Calculations on cleavage along a (100) plane doped with Ti at Mo sites in cubic Mo in #229 (1 Ti per 4 primitive in-plane unit cells (planar density 2.52 × 10¹⁴ cm⁻²), electrically neutral cell, cleaved between layers initially 1.58 Å apart, Ti on the relaxed fracture surface) with DFT (r2SCAN) (remark: r2SCAN probably overstates the clean faces' magnetism) yield a net Bader charge of titanium of 0.95 e, a shortest Ti-Mo interatomic distance of 2.647 Å and a height h_Ti above the highest host surface atom of 0.13 Å.